First-principles data

r²SCAN predicts that one carbon atom captured by a single vacancy in hexagonal Ru in P6_3/mmc (nearest neighbors of C: 5 Ru) (remark: not checked against measurements) has a binding energy of interstitial C to the vacancy (positive if they attract, without zero-point energy) of 0.95 eV and a binding energy of interstitial C to the vacancy (positive if they attract, with zero-point energy) of 0.97 eV.

r²SCAN predicts that carbon trapped by the titanium vacancy in tetragonal Ti2N in P4_2/mnm (C with 6 Ti and 1 N neighbors) (remark: not checked against measurements; the lowest interstitial has a host atom off its site, which may take a high barrier to reach; in the undisturbed crystal it would dissolve less, bind to vacancies much more strongly and perhaps move faster) has a binding energy of interstitial C to the vacancy (positive if they attract, without zero-point energy) of 0.15 eV and a binding energy of interstitial C to the vacancy (positive if they attract, with zero-point energy) of 0.15 eV.

RPBE on rescaled r2SCAN geometries predicts that C trapped at a vacancy of Al in RuAl in Pm-3m (C next to 4 Ru and 1 Al) (remark: not checked against measurements; the lone vacancy reconstructs, with one Ru atom moved from its own site to a site of Al) has a binding energy of interstitial C to the vacancy (positive if they attract, without zero-point energy) of 1.08 eV and a binding energy of interstitial C to the vacancy (positive if they attract, with zero-point energy from r2SCAN) of 1.10 eV.

r2SCAN+rVV10 on rescaled r2SCAN geometries predicts that carbon trapped by the nickel vacancy in trigonal Ni2Al3 in P-3m1 (nearest neighbors of C: 4 Al) (remark: not checked against measurements) has a binding energy of interstitial C to the vacancy (positive if they attract, without zero-point energy) of 1.14 eV and a binding energy of interstitial C to the vacancy (positive if they attract, with zero-point energy from r2SCAN) of 1.18 eV.